Computed values

According to r²SCAN, In2AlAsN4 [Pm] has an average As-site bond length (2 nearest neighbors) of 1.969 Å.